r2SCAN meta-GGA predicts that Na2O2 in P-62m has an energy of formation of -1.20 eV/atom. Experiment gives it a formation enthalpy of -510.9 kJ/mol (298 K).
HSE06 hybrid DFT predicts that Sr6ScGa(BO3)6 in R-3 has an electronic permittivity of 3.00, a refractive index of 1.73, a birefringence of 0.022, a reflectance below the gap of 0.072 and an electronic polarisability of 36.4 Å³ per formula unit.
r²SCAN+rVV10 predicts that MnPt₃O₈ in R-3m (evaluated at temperature T = 300 K) has a median free path (heat carriers) of 190 nm, a median speed (heat carriers) of 3.5 km/s and a median lifetime (heat carriers) of 43 ps.
HSE06 hybrid DFT predicts that positive charge carriers (holes) in C-type Er₂Si₂O₇ has a Seebeck coefficient at 300 K (doping 1e+18 per cm³) of 687 μV/K, a Seebeck coefficient at 300 K (doping 1e+19 per cm³) of 489 μV/K, a Seebeck coefficient at 300 K (doping 1e+20 per cm³) of 295 μV/K and a Seebeck coefficient at 300 K (doping 1e+21 per cm³) of 126 μV/K.